Computed values

BaMoP2O8 [C2/m, #12], ε_[001] = -2%, uniaxial
functional: DFT (PBEsol)
longest distance from Ba to its first shell of neighbours: 3.158 Å
mean transverse strain: 0.533 %

Sm-123 (Ba2SmCu3O7), (001) plane strained biaxially by -1.2%
functional: DFT (PBEsol)
longest distance from Ba to its first shell of neighbours: 2.976 Å
strain normal to the (001) plane: 1.042 %

BaPO3 [P2_1/c, #14], ε_[100] = -1.5%, uniaxial
functional: DFT (PBEsol)
longest distance from Ba to its first shell of neighbours: 3.002 Å
mean transverse strain: 0.501 %

Ba3Ti2SnO9 [Cmmm], -2.4% uniaxial strain along [100]
functional: DFT (r2SCAN)
longest distance from Ba to its first shell of neighbours: 2.912 Å
mean transverse strain: 0.582 %